Computed values

| compound | symmetry | theory | mean distance from the V site to its 4 nearest neighbours [Å] |
|---|---|---|---|
| VSiC₂ | Pm | PBE | 1.965 |
| KVSe₂ | C2/c | PBEsol | 2.349 |